Crystal, Space group, System, Functional, Result
RuFrF6, "R-3m, #166", -, r²SCAN, V/N 19.4 Å³ per atom
MgTa2O6, Amm2, -, GGA-PBEsol, E_form -2.71 eV/atom
RhMo2, "I4/mmm, #139", -, MACE-MPA-0 (machine-learned potential), V/N 15.3 Å³ per atom
SnTi2Sr3O9, "P-3m1, #164", "ε_[11-20] = -3.6%, uniaxial", SevenNet-l3i5 (machine-learned potential), V/N 12.6 Å³ per atom